DFT results

a-In-Zn-O (cation ratio In:Zn = 1:1), O atom (of a hydroxyl; neighbours In at 2.15 Å (which has 6 O), In at 2.18 Å (6 O), In at 2.54 Å (6 O); H at 0.993 Å; 0.99 Å from the defect) at interstitial H (charge +1; as a hydroxyl; nearest metals In at 2.6 Å, Zn at 2.6 Å, In at 2.7 Å, In at 2.9 Å and In at 3.0 Å), broadening of 1 eV, energy axis shifted so the ZnO peak matches experiment
functional: r²SCAN with a full core hole
remark: not checked against measurements; a learned potential made the glass; includes a lasting rearrangement of the glass
peak absorption cross section at the oxygen K edge (1st peak out of 3): 0.88 Mb
O K-edge XAS peak cross-section (peak 2 of 3): 0.95 Mb
σ_abs at the 3rd of 3 O K-edge peaks: 0.90 Mb

a-InGaZnO4 (low density, 4.75 g/cc), O atom (neighbours Ga at 1.84 Å (which has 3 O), In at 2.12 Å (5 O), In at 2.13 Å (6 O); 2.94 Å from the defect) at an O vacancy (charge 0; the missing O was bonded to 2 Ga and 1 Zn; nearest metals Zn at 1.3 Å, Ga at 1.6 Å, Ga at 1.7 Å, Ga at 3.5 Å and In at 3.8 Å), broadening of 1 eV, energy axis shifted so the ZnO peak matches experiment
functional: r²SCAN with half a core hole
remark: not checked against measurements; a learned potential made the glass
peak absorption cross section at the oxygen K edge (1st peak out of 4): 0.96 Mb
O K-edge XAS peak cross-section (peak 2 of 4): 1.03 Mb
σ_abs at the 3rd of 4 O K-edge peaks: 0.95 Mb
O K-edge NEXAFS peak height (absolute cross section, 4th of 4 peaks): 0.72 Mb

amorphous In-Ga-Zn oxide (In:Ga:Zn = 1:1:4), O atom (neighbours Ga at 1.84 Å (which has 4 O), Zn at 1.92 Å (5 O), Zn at 1.95 Å (4 O)), defect-free, quenched sample 3, 1 eV broadening, energy scale calibrated to ZnO's measured peak
functional: r²SCAN with half a core hole
remark: not checked against measurements; a learned potential made the glass
peak absorption cross section at the oxygen K edge (1st peak out of 3): 1.01 Mb
O K-edge XAS peak cross-section (peak 2 of 3): 1.00 Mb
σ_abs at the 3rd of 3 O K-edge peaks: 0.50 Mb

In-Ga-Zn oxide (amorphous, 3:1:2 metal atomic ratio), O atom (neighbours Ga at 1.88 Å (which has 4 O), Zn at 1.94 Å (4 O), Ga at 2.07 Å (5 O)), defect-free, melt-quenched sample 4, broadened by 1 eV, energy scale aligned to the experimental peak of ZnO
functional: r²SCAN with a full core hole
remark: not checked against measurements; a learned potential made the glass
peak absorption cross section at the oxygen K edge (1st peak out of 4): 1.22 Mb
O K-edge XAS peak cross-section (peak 2 of 4): 0.74 Mb
σ_abs at the 3rd of 4 O K-edge peaks: 0.41 Mb
O K-edge NEXAFS peak height (absolute cross section, 4th of 4 peaks): 0.46 Mb

In-Ga-Zn oxide (amorphous, 1:1:2 metal atomic ratio), O atom (neighbours Ga at 1.83 Å (which has 4 O), Zn at 2.16 Å (5 O), Zn at 2.18 Å (5 O), In at 2.19 Å (5 O); 3.35 Å from the defect) at an O vacancy (charge +2; the missing O was bonded to 2 In and 2 Zn; nearest metals Zn at 1.7 Å, In at 2.6 Å, Ga at 3.0 Å, Zn at 3.1 Å and Zn at 3.2 Å), broadening of 1 eV, energy axis shifted so the ZnO peak matches experiment
functional: r²SCAN with half a core hole
remark: not checked against measurements; a learned potential made the glass; includes a lasting rearrangement of the glass
peak absorption cross section at the oxygen K edge (1st peak out of 4): 1.18 Mb
O K-edge XAS peak cross-section (peak 2 of 4): 1.05 Mb
σ_abs at the 3rd of 4 O K-edge peaks: 0.54 Mb
O K-edge NEXAFS peak height (absolute cross section, 4th of 4 peaks): 0.53 Mb

a-In-Ga-O (cation ratio In:Ga = 3:1), O atom (neighbours Ga at 1.90 Å (which has 4 O), In at 2.11 Å (5 O), In at 2.25 Å (6 O), In at 2.33 Å (6 O)), defect-free, melt-quenched sample 3, broadened by 1 eV, energy scale aligned to the experimental peak of ZnO
functional: r²SCAN with a full core hole
remark: not checked against measurements; a learned potential made the glass
peak absorption cross section at the oxygen K edge (1st peak out of 2): 1.41 Mb
O K-edge XAS peak cross-section (peak 2 of 2): 0.82 Mb

amorphous In-Ga-Zn oxide (In:Ga:Zn = 2:1:1), O atom (neighbours In at 2.07 Å (which has 6 O), In at 2.09 Å (6 O), In at 2.11 Å (6 O)), defect-free, quenched sample 3, 1 eV broadening, energy scale calibrated to ZnO's measured peak
functional: r²SCAN with a full core hole
remark: not checked against measurements; a learned potential made the glass
peak absorption cross section at the oxygen K edge (1st peak out of 3): 0.95 Mb
O K-edge XAS peak cross-section (peak 2 of 3): 0.81 Mb
σ_abs at the 3rd of 3 O K-edge peaks: 0.77 Mb

In-Ga-Zn oxide (amorphous, 1:3:6 metal atomic ratio), O atom (neighbours Zn at 1.86 Å (which has 4 O), Zn at 1.90 Å (5 O), Zn at 1.92 Å (4 O)), defect-free, melt-quenched sample 1, broadened by 1 eV, energy scale aligned to the experimental peak of ZnO
functional: LAK with a full core hole on r²SCAN geometries
remark: not checked against measurements; a learned potential made the glass
peak absorption cross section at the oxygen K edge (1st peak out of 3): 0.90 Mb
O K-edge XAS peak cross-section (peak 2 of 3): 0.88 Mb
σ_abs at the 3rd of 3 O K-edge peaks: 0.47 Mb